Computed values

DLPNO-CCSD(T)/CBS//B3LYP-D4 plus ωB97M-V/SMD solvation run on transformation of H₂O plus SiH(GeH₃)₂(SiH₃) into SiH(OH)(GeH₃)₂ plus SiH₄ under aqueous conditions, solutes in molecular (undissociated) form, 1 M in pure water, implicit solvation only (remark: checked against only a few measurements) finished: free-energy change ΔG from reactants to products at 25 °C = -57.1 kJ/mol
r2SCAN-D4/SMD//B3LYP-D4 run on transformation of H₂O₂ plus Si(OH)(SiH₃)₂(SnH₃) into H₂O plus Si(OH)(SiH₃)(SnH₃)(OSiH₃) under aqueous conditions, solutes in molecular (undissociated) form, 1 M in pure water, implicit solvation only (remark: checked against only a few measurements) finished: free-energy change ΔG from reactants to products at 25 °C = -501.0 kJ/mol